Computed values

Hf6PtAl2 in P-62m, no. 189, DFT-r2SCAN optimised crystal structure; LAK; ρλ along the a axis at constant λ 59.5 ×10⁻¹⁶ Ω m²; ρλ along the c axis at constant λ 5.96 ×10⁻¹⁶ Ω m²; resistivity times electron mean free path (same λ for all states, from the directional mean of the conductivity) 14.9 ×10⁻¹⁶ Ω m²
CaAuBi in P63mc, r2SCAN structure; r²SCAN + spin-orbit coupling + Boltzmann transport with a constant relaxation time (remark: the same calculation in r2SCAN missed its lab check on Hall coefficients for a constant mean free path; without dispersion, so weakly bound layers or chains may lie too far apart; its Fermi surface is small, so slight doping could change this greatly; the mean Hall coefficient's sign depends on the scattering that is assumed; so anisotropic that a polycrystal's value can lie far from the mean); weak-field ordinary Hall coefficient at 295 K with the magnetic field along the a axis 14.7 ×10⁻¹⁰ m³/C; normal Hall coefficient at 295 K in a weak magnetic field parallel to c (negative for n-type conduction) -149 ×10⁻¹⁰ m³/C; direction-averaged initial slope dρ_H/dB of the ordinary Hall resistivity at 295 K (negative if electron-like) -39.8 ×10⁻¹⁰ m³/C
Si dangling bond (backed by two C and one N) with added H near the interface of nitrided SiO2 on 4H-SiC(11-20), 0.7 Å deep in the 4H-SiC, measured from interface 2; DFT (r2SCAN) (remark: one site in one model; this method missed its lab check); r(Si-H) at charge 0 1.474 angstrom; harmonic-approximation Si-H stretch wavenumber ν̃ at q = 0 2272 1/cm; anharmonic Si-H stretch vibration wavenumber, q = 0 2209 1/cm; harmonic Si–²H stretching frequency, charge state 0 1635 1/cm; anharmonic Si-D LVM wavenumber, q = 0 1602 1/cm
an O vacancy with added F near the interface of amorphous Al2O3 on β-Ga2O3(-201), 1.1 Å into the amorphous Al2O3 from interface 1; HISS (remark: one site in one model; shallow levels aren't counted); stable charge across the gap of β-Ga2O3 1 e
alpha-quartz silicon(IV) oxide, pair made of nitrogen on the oxygen site and magnesium on the silicon site, charge -1, spin 1, about C1 symmetry, nucleus: Si with 3 O at 1.60 Å and 1 N at 1.76 Å, 1.76 Å from the atom with the most spin; hybrid DFT (HSE06) (remark: the isotropic part lacks core polarization); ²⁹Si a_iso 32.8 MHz; ²⁹Si anisotropic HFCC A_aniso (A∥ = A_iso + 2A_aniso) -0.72 MHz
the aqueous equilibrium [Cu(H2O)4]⁺ + NH2OH ⇌ [Cu(NH2OH)(H2O)3]⁺ + H2O, ligand, in any protonation state: hydroxylamine; DLPNO-CCSD(T)/CBS//B3LYP-D4 plus ωB97M-V/SMD solvation with no outer waters (remark: the same calculation in ωB97M-V/SMD missed its lab check; the method's mean absolute error on like measurements is 9.5 log units); log10 of the stability constant at 25 °C 6.2
(0001) surface of ruthenium with every fcc hollow occupied by one hydrogen atom, C atom (in C9H24NO3Si, which has no bond to the surface; bonded to 2 H, O and C; 4.1 Å above the adsorbate-free surface's top heavy atom; one of 2 alike) of reacted (3-aminopropyl)triethoxysilane (turned into C9H24NO3Si (with H from the slab, with no bond to the surface)), surface coverage 0.63 nm⁻²; r²SCAN ΔSCF on r²SCAN+rVV10 geometries (remark: not checked against measurements; other products may be lower); initial-state part of the C 1s shift (relative to C bonded to 2 H, O and C in gaseous APTES, after adding the adsorbate-free surface's work function) 1.79 eV
diamond-structure Ge (Fd-3m) in which Bi replaces 1.56% of the atoms (N_Bi = 6.8×10²⁰ cm⁻³), periodic array of neutral dopants, at the undoped r2SCAN lattice, conduction band edge taken at L; DFT (r2SCAN) (remark: the same calculation in HSE06 missed its lab check); Δm*_opt/m*_opt due to SOC (rigid-band undoped host, same electron count) 0.0 %
the aqueous cleavage of the Ti-N bond of Ti(OH)3-NH2 (a cluster model of the oxidised surface of a nitride of Ti) by HO2⁻ (keeping its O-O bond), 3 further explicit waters, etchant at 1 mol/L, a path on which the metal first binds the new group; ωB97M-V/C-PCM//B3LYP-D4 (remark: this method missed its lab check; the metal has fewer neighbors than in many solids, so may react far more easily than its film; the metal may hold too few waters; ωB97M-V's barriers on metals are below measured ones); Gibbs energy of activation at 25 °C taken as the largest increase from the reactants or any preceding minimum 49.7 kJ/mol; log10 of the per-bond transition state theory rate in s⁻¹ at 25 °C in 1 M etchant 4.1
amorphous phase of In-Ga-Zn-O with 1:1:2 cation stoichiometry, O atom (bonded to 1 In and 3 Zn; 3.52 Å from the defect) at interstitial H (charge +1; as a hydroxyl; nearest metals Ga at 2.3 Å, Zn at 2.4 Å, Zn at 2.5 Å, Zn at 2.6 Å and In at 3.1 Å); HSE06 on r²SCAN geometries (remark: such values missed their lab check; a learned potential made the glass); C_Q (e²qQ/h) of ¹⁷O 2.41 MHz
clean (111) surface of copper, tricarbonyl(trimethylenemethane)ruthenium adsorbed on a full inhibitor layer of pivalic acid (bound by tBuCOOH → C5H9O2* + ½ H2; 3.4 per nm²), A = 1.48 nm² per cell; r²SCAN+rVV10; shortest H(molecule)–H(inhibitor) distance 2.16 angstrom; precursor Ru height above the top non-hydrogen atom of the undisturbed layer 3.4 angstrom; net Bader charge of the adsorbed molecule -0.01 e
tetragonal (P42/nmc) HfO2 with Y on 6.25% of the cation sites, Sc on 6.25% of the cation sites and compensating vacancies on 3.12% of the O sites, stress-free, one quasi-random Hf28Y2Sc2O62 cell; hybrid DFT (HSE06) (remark: not checked against measurements; the tetragonal cell is distorted, and is tetragonal only on average); calculated band-gap energy (counting any defect levels) 5.94 eV
organosilicate glass (SiCOH) with two methyl groups to three Si (modelled as Si27C18O45H54), reaction Si-CH3 + NH3 → Si-NH2 + CH4 of one molecule with one Si-CH3 bond, at one 1.84 Å bond picked as typical, with the attacked Si bonded to 3 O and 1 C, and the leaving C to 3 H and 1 Si at angles of 109°, 110° and 113° to the bond; rev-vdW-DF2 on r²SCAN+rVV10 geometries (remark: not checked against measurements; the glass is a bond-switching model); energy of the molecular precursor state relative to the gas-phase molecule plus the empty glass -0.20 eV
C15 TaBe2, DFT-r2SCAN optimised crystal structure; LAK + Boltzmann transport with a constant relaxation time (remark: the same calculation in r2SCAN missed its lab check on Hall coefficients for a constant mean free path; the mean Hall coefficient's sign depends on the scattering that is assumed); 295 K ordinary Hall coeff. (low field, − for electrons, + for holes) 1.13 ×10⁻¹⁰ m³/C
clean Si(001)-2×1 at an in-plane strain of +3.0%, reaction Si2H6(g) → SiH3* + SiH3* (dissociative adsorption; the two halves go to facing atoms of two dimer rows) at whichever two nearby dimer atoms give the lowest path (bare Si and bare Si), A = 2.51 nm² per surface cell; transition-state theory on rev-vdW-DF2//r²SCAN+rVV10 (remark: r2SCAN+rVV10 missed its lab check on barriers; a bare dimer is flat rather than buckled in some state; a barrierless path may exist; a spin crossing wasn't calculated; on this stretched face a flat dimer may be lower); decadic logarithm of the rate per available site in 1/s, from the gas phase over the barrier, at 1 Torr and 400 °C 1.9; decadic logarithm of the rate per available site in 1/s, from the gas phase over the barrier, at 1 Torr and 600 °C 2.1; decadic logarithm of the rate per available site in 1/s, from the gas phase over the barrier, at 1 Torr and 800 °C 2.2; decadic logarithm of the rate per available site in 1/s, from the gas phase over the barrier, at 1 Torr and 1000 °C 2.4; log10 k (s⁻¹) for barrier crossing from the adsorbed state, 400 °C 8.4; log10 k (s⁻¹) for barrier crossing from the adsorbed state, 600 °C 9.4
gas-phase dissociation SnMe3(NC4H8)⁻ → SnMe3⁻ + NC4H8, ligand: pyrrolidino; ωB97M-V//ωB97X-D3(BJ) (remark: not checked against measurements; the ion is at best metastable); dissociation energy (T = 0 K) 0.65 eV
gaseous AsH2(CF3), name: (trifluoromethyl)arsine; binary-encounter-Bethe (BEB) theory on Hartree-Fock orbitals with an ωB97M-V threshold (remark: not checked against measurements); total electron-impact ionization cross section at 100 eV 8.06 Å²; total electron-impact ionization cross section at 200 eV 6.95 Å²; total electron-impact ionization cross section at 500 eV 4.39 Å²; total electron-impact ionization cross section at 1000 eV 2.75 Å²
aqueous [SiO(C6H4O2)(OH)2]²⁻ ion, tetrahedral, singlet, ligand bound by 1 phenolic O; ligand, in any protonation state: catecholate; B3LYP-D4/C-PCM with no outer waters; harmonic frequency of the highest-energy normal mode 3819 1/cm
amorphous Al2O3 substrate (OH density 7.2/nm²) after the Mo(NtBu)2(NMe2)2 precursor chemisorbs on O-H* and loses one amido ligand as dimethylamine to leave O-Mo(NtBu)2(NMe2)*, reaction Mo(NtBu)2(NMe2)* + H2 → MoH(NtBu)2* + HNMe2, 2.22 nm² supercell, gas pressure 10 Pa; transition-state theory on r²SCAN+rVV10 (remark: not checked against measurements; one patch of a glass that a learned potential made; the precursor's own reaction is doubtful; the slab has a lower form); log10(r_net / s⁻¹) per site at 150 °C, competing reactions neglected -12.7; log10(r_net / s⁻¹) per site at 250 °C, competing reactions neglected -9.8; log10(r_net / s⁻¹) per site at 350 °C, competing reactions neglected -7.8; log10(r_net / s⁻¹) per site at 450 °C, competing reactions neglected -6.4
amorphous phase of In-Ga-Zn-O with 5:1:6 cation stoichiometry, O atom (bonded to 2 In and 1 Zn; 3.83 Å from the defect) at interstitial H (charge +1; as a hydroxyl; nearest metals Zn at 2.3 Å, In at 2.4 Å, In at 2.5 Å, Zn at 2.6 Å and In at 3.0 Å); DFT (r2SCAN) (remark: such values missed their lab check; a learned potential made the glass); C_Q (e²qQ/h) of ¹⁷O 5.08 MHz; asymmetry parameter η of the electric field gradient tensor 0.65
single substitutional Hf impurity in the surface plane of Pd(100); rev-vdW-DF2 (remark: this method missed its lab check on pure metals); substitution energy of Hf for Pd relative to bulk Hf and bulk Pd -3.37 eV; E_segr from a like site at 3.9 Å depth to this site (negative if exothermic) 0.80 eV
B2 ruthenium monoaluminide, platinum on the ruthenium site; DFT (PBEsol) (remark: not checked against measurements); defect relaxation volume 1.0 Å3; dE_f/dε for biaxial strain in the (001) plane, tension positive -14 meV/%; strain coefficient of the formation energy for uniaxial stress along [100], tension positive -5 meV/%
Ge–Hf pair (neutral atoms, isolated), different orbitals for different spins, lowest state found; scalar-relativistic MP2 (remark: unlike r2SCAN's); net unpaired electron count at an internuclear distance of 1.3 Å 0.00
substrate-free ZrO2 film with a thickness of 8 cation layers, cut parallel to the (110) plane of the polar Pca21 crystal, polar axis along c, 3 O replaced by NH on each surface per 37 Å² cell; one-shot HSE06 on r²SCAN+rVV10 orbitals and geometries (remark: not checked against measurements); γ_surf (mean of both faces, relative to the crystal and free NH3 and H2O at 0 K) 2.83 J m⁻²; excess energy over the bulk monoclinic (P21/c) polymorph and free NH3 and H2O molecules at 0 K 883.2 meV per cation; polymorph energy of the bulk from which the slab was cut, measured from the monoclinic (P21/c) bulk 62.4 meV per cation; ΔE per O → NH substitution vs. the bare slab (NH3 in, H2O out, negative if favorable) 1.005 eV